DFT results

Cd5Ga2Se8 in #119 / r2SCAN+rVV10 shifted to the HSE06 gap / refractive index at 589 nm (across c) 2.79 / refractive index at 589 nm (along c) 2.85
Y2Ge2Bi in P4/mbm / r2SCAN meta-GGA / nearest neighbours (Ge–Ge) 2.51 Å / nearest neighbours (Y–Ge) 3.03 Å / nearest neighbours (Ge–Bi) 3.09 Å
MgMnNi2C in #123 / r2SCAN meta-GGA / quadrupole coupling size (Mn) 120 MHz / highest NQR line (Mn) 36.0 MHz / field gradient Vzz (Ni) -1.96 ×10²¹ V/m² / field gradient's asymmetry (Ni) 0.66 / quadrupole coupling size (Ni) 7.68 MHz / highest NQR line (Ni) 4.11 MHz
LiCoBr3 in Ama2 / r2SCAN+U+rVV10 / electron mass (along c) 4.3 m_e / electron mass (along a) 26 m_e